At the HSE06-D3(BJ)//r²SCAN+rVV10 level, the etch step *GaCl + HCl(g) → *GaCl-Cl + H (on 1 As), where Cl is shared with In (HCl splitting its H-Cl bond; once the site has reacted with 1 HCl) on clean In0.5Ga0.5As(110) surface (1.46 nm² cell) (remark: not checked against measurements; a barrierless path may exist; the alloy is an ordered stand-in; the molecule first splits at other atoms) shows a barrier from an intermediate, ΔE_a of 0.56 eV, an E_TS (relative to separated reactants) of -0.38 eV and a reverse activation energy from an intermediate of 0.51 eV.
At the r²SCAN ΔSCF on r²SCAN+rVV10 geometries level, a Nb atom (bonded to 5 Cl, and to 3 O of the surface) of intact adsorbed NbCl5 on bare α-Al2O3(0001) (coverage 0.73 per nm²) (remark: not checked against measurements; at best metastable, as a reacted form is lower; less sure, as electrons probably drifted into a level that the hole pulls down; less sure for a transition metal in a compound) shows a Nb 3d5/2 binding energy shift relative to Nb bonded to 5 Cl in gas-phase NbCl5 of -1.60 eV and a screening contribution to the Nb 3d5/2 binding energy shift with respect to Nb bound to 5 Cl atoms in gaseous NbCl5 of -1.58 eV.
At the r2SCAN level, vacancy-mediated Sc diffusion in RuAl [Pm-3m] (starting from Sc on Ru's site and a vacancy of Ru, whose lowest pair has Sc moved to Al's site) (remark: not checked against measurements; an upper bound; activation energies built on it missed their lab check) shows an E_m (3D) of 2.18 eV and a highest transition-state energy among the impurity hops, referenced to the ground-state impurity–vacancy complex of 1.65 eV.
At the PW6B95-D3(BJ)//ωB97X-D3(BJ) level, the gas-phase ligand exchange via proton transfer PtF6 + (CH3)2NNH2 → Pt(CH3N(CH3)NH)F5 + HF (remark: the same calculation in ωB97M-V missed its lab check on activation energies; one step's saddle wasn't found in DFT; strong spin-orbit coupling is left out) shows a 298 K enthalpy of the transition structure for elementary step 2 of 2 on the singlet PES relative to infinitely separated reactants of -417.9 kJ mol⁻¹.
At the r2SCAN level, an O atom (bonded to 3 In and 1 Zn; 3.61 Å from the defect) at interstitial H (charge +1; as a hydroxyl; nearest metals In at 2.6 Å, In at 2.6 Å, Zn at 2.7 Å, In at 2.8 Å and In at 3.3 Å) in amorphous In-Ga-Zn oxide (In:Ga:Zn = 10:1:1) (remark: not checked against measurements; a learned potential made the glass; without the cell's charged background, about 0.2 eV higher per unit of positive charge; with the core hole its sign may differ) shows a ΔE_B(O 1s, initial state) with respect to the pristine-film O average of -0.02 eV and an O 1s BE shift (initial state only, same atom, defective minus pristine) of -0.07 eV.
According to harmonic transition-state theory on r²SCAN+rVV10//rev-vdW-DF2, the elementary reaction Si2H6* → SiH3SiH2* + H* on the Si-terminated (111) surface of C54-phase TiSi2 at a preadsorbed I coverage of 5.9 nm⁻² (1.36 nm² cell) (remark: the same calculation in rev-vdW-DF2 missed its lab check on clean surfaces' barriers; the layer has a lower arrangement that the search missed; the surface itself rearranges; the layer rearranges into a higher form than its reference, and a lower one may exist) has a log₁₀ of the forward rate constant k_f (s⁻¹) at 200 °C of 5.3, a log₁₀ of the forward rate constant k_f (s⁻¹) at 300 °C of 6.3 and a log₁₀ of the forward rate constant k_f (s⁻¹) at 400 °C of 7.0.
At the r²SCAN on HSE06 geometries level, C on O's site next to Sr on Zr's site in monoclinic ZrO2 [P21/c] (charge +1, spin 1/2, on the O site with 3 Zr at a mean 2.09 Å, about C1 symmetry, nucleus: Zr with 7 O at 2.02 to 2.42 Å and 1 C at 2.77 Å, 2.77 Å from the atom with the most spin) (remark: this charge is never the stable one) shows a ⁹¹Zr nuclear quadrupole coupling constant (NQCC) of -37.3 MHz and a local spin population from Voronoi analysis of 0.034 electrons.
According to r2SCAN, cleavage through a sheet of Sb on Cu sites in the (100) plane of Cu [Fm-3m] (3.92 Sb per nm² or 1 per 4 primitive cells of the plane, neutral cell, cut between atomic planes 1.79 Å apart, with Sb in the crystal before cleaving) (remark: estimated from the stress that remains) has an expansion perpendicular to the sheet of 0.35 Å.
At the LAK with a full core hole on r²SCAN geometries level, an O atom (of a hydroxyl; neighbours Ga at 1.93 Å (which has 4 O), Zn at 2.00 Å (4 O), Ga at 2.29 Å (5 O); H at 0.968 Å; 0.97 Å from the defect) at interstitial H (charge +1; as a hydroxyl; nearest metals Ga at 2.5 Å, Zn at 2.5 Å, Ga at 2.7 Å, Ga at 3.4 Å and In at 3.4 Å) in amorphous InGaZnO4 quenched at 270 K/ps (remark: such values missed their lab check; a learned potential made the glass) shows a defect-induced shift of the same atom's O K-edge onset of 1.09 eV and an O K-edge XANES centroid shift (same atom, with defect minus without) of 0.53 eV.
According to r2SCAN, interstitial Ag at the core of the 30° Shockley partial dislocation with S core atoms in ZnS [F-43m] (Burgers vector 1/6⟨112⟩, line along ⟨110⟩, glide plane (111), core structure: glide set, unreconstructed, one defect per 15.2 Å of line) (remark: not checked against measurements) has a (+1/-1) transition level above the bulk valence band maximum for the defect in bulk material of 2.66 eV.
At the PBEsol at r²SCAN's lattice level, the C–S complex (C_N–S_N) in cubic BN (charge 0, Cs symmetry) shows an average distance between the defect C atom and 4 neighboring B atoms of 1.554 Å.
At the transition-state theory on HSE06//r²SCAN+rVV10 with r²SCAN+rVV10's prefactor level, one In atom adsorbed on clean p(2×2)-reconstructed Ge(100) with asymmetric dimers (remark: the same calculation in r2SCAN+rVV10 missed its lab check on barriers; may depend on the cell and k-mesh; the prefactor is assumed, and may be tenfold off; only a scale, as the barrier is under 3 kT) shows a hopping rate per path in the easiest direction at 400 °C of 1.2e+11 s⁻¹.
According to rev-vdW-DF2, a vertically stacked bilayer of HfSSe over SnS2 (HfSSe ordered Se-Hf-S from below) in AbC BcA stacking (sites lettered from the bottom, anions in capitals, strained to a common lattice) (remark: not checked against measurements; sensitive to the choice of valence shells) has a stacking energy relative to AbC AbC of 17.27 meV per unit cell and a perpendicular distance between facing atomic planes of neighbouring layers of 3.073 Å.
At the HISS level, a near-interface oxygen interstitial in SiO2/4H-SiC(1-100) (0.1 Å into the amorphous SiO2 from interface 2, bonded to 3 Si at charge +2, bonded to 2 Si at charge -2) (remark: one site in one model; includes a wider rearrangement of the stack; the defect moves or rebonds away from this site; the same calculation in HSE06 missed its lab check) shows a +1/0 trap level above the valence band edge of 4H-SiC of 1.46 eV.
According to r2SCAN, an interstitial Mo atom (Mo_i) in zinc-blende GaAs [F-43m] (net spin 2 μB at charge +2 and 1 μB at charge +1) (remark: such energies were too low in their lab check) has a vertical optical emission energy, conduction band to defect, charge +2 before capture of 0.62 eV, a vertical excitation energy from the defect level to the CBM, initial charge state +1 of 0.91 eV and a vertical optical ionization energy, hole to the valence band, initial charge state +2 of 0.34 eV.
According to harmonic transition-state theory on optB88-vdW//rev-vdW-DF2, the reaction Si2H6* → 2 SiH3* on Si-terminated Mo3Si(110) precovered with 3.0 CO per nm² (1.35 nm² cell) (remark: the same calculation in rev-vdW-DF2 missed its lab check on clean surfaces' barriers; an adsorbate has partly split) has a log₁₀ of the forward rate constant k_f (s⁻¹) at 200 °C of 11.1, a log₁₀ of the forward rate constant k_f (s⁻¹) at 300 °C of 11.4 and a log₁₀ of the forward rate constant k_f (s⁻¹) at 400 °C of 11.6.
At the r²SCAN+rVV10 level, a substitutional W impurity at the Ga site (W_Ga) in ordered Ga0.5Al0.5Sb [P-4m2] (an ordered alloy) (remark: this charge state isn't settled) shows a net atomic charge of W from Bader analysis, defect charge state 0 of 0.50 e.
At the r2SCAN level, a Ga atom (bonded to 4 O; 3.61 Å from the defect) at an O vacancy with one H 3.9 Å away (charge -1; as H on metal; the missing O was bonded to 2 Ga and 2 Zn; the metals nearest to the vacant site are Ga at 1.4 Å, Ga at 1.7 Å, Ga at 2.1 Å, Ga at 3.0 Å and Ga at 3.6 Å) in amorphous gallium zinc oxide with an atomic Ga:Zn ratio of 5:1 (remark: such values missed their lab check; a learned potential made the glass; metals trap two of the electrons; the sign means little, as η is near 1) shows a nuclear quadrupole coupling constant C_Q of ⁷¹Ga of 7.2 MHz and a quadrupolar asymmetry of 0.99.
According to HSE06, a Ga vacancy near the interface of SiO2 on the polar faces of GaN (0.6 Å into the GaN from interface 1, the Ga face, (0001), of GaN against SiO2, at a site bonded to 3 N + 1 O) (remark: one site in one model; this method missed its lab check) has an isotropic N-14 hyperfine coupling constant of the atom with the largest spin density, charge state -1 of 18.4 MHz.
According to PBEsol ΔSCF on r²SCAN+rVV10 geometries, an O atom (in CO; bonded to C, and to 3 Ti of the surface) of the adsorbed product of the step CoCp(CO)2 → Co(C5H5)(CO)* + CO* on bare Ti(0001) (coverage 0.84 per nm²) (remark: its lab check passed, but had no case like this; the product may have lower forms) has an O 1s core-level binding energy relative to E_F (calibrated against one experimental peak) of 532.57 eV.
At the rev-vdW-DF2 level, H adatom on Mo(321) precovered with 7.2 CH3 per nm² (1.11 nm² cell) (remark: the search may have missed a lower arrangement of the layer) shows a q_ads (Bader) of -0.47 e, a change in surface work function after adsorption of -0.02 eV and a highest-frequency harmonic mode of the adsorbate of 1110 cm⁻¹.
At the PBEsol on r²SCAN geometries level, antimony in place of an ruthenium atom in amorphous Ru46W28N26 (mean over sites) (remark: not checked against measurements; a learned potential made the glass; some hops end in hardly any well; only 1 site gave a value; sites were chosen for an easy hop of the host's atom) shows an activation barrier for a jump into an adjacent vacant Ru site of 0.06 eV and a relative activation energy for vacancy hopping vs Ru (barrier difference less binding) of -1.67 eV.
According to HSE06+D3(BJ)//r²SCAN+rVV10, a 4-atom Fe cluster on bare AlN(10-10) (lowest form found, unreacted with the surface) (remark: the same calculation in r2SCAN+rVV10 missed its lab check; the flat form isn't level) has an average adatom–adatom binding energy per atom of the cluster, isolated-adatom reference (positive = attractive) of 0.28 eV, an E_bind per atom, free-atom reference (positive = stable) of 2.74 eV and an E_frag (2 + 2 atoms, fragments adsorbed) of 1.31 eV.
At the HSE06 on r²SCAN+rVV10 geometries level, cation-codoped polar orthorhombic HfO2 containing Ca (6.25% of cation sites) and Ta (12.5% of cation sites) (stress-free, one quasi-random Hf26Ta4Ca2O64 cell, lowest unconstrained path found for polarization reversal in 32 formula units) shows a calculated bandgap (at the transition state) of 5.34 eV.